Computed values

1. TiIrSi (space group Pnma): DFT-r2SCAN θ_D^el 450.9 K
2. RuCoGa2 (space group P4/mmm): DFT-PBEsol θ_D^el 466.8 K